Y$_{3}$Ni$_{2}$Zn (space group P4/mmm, No. 123)
functional: DFT-r2SCAN
real part of the dielectric constant at a wavelength of 633 nm: -1.4
imaginary permittivity ε″ at 633 nm: 8.7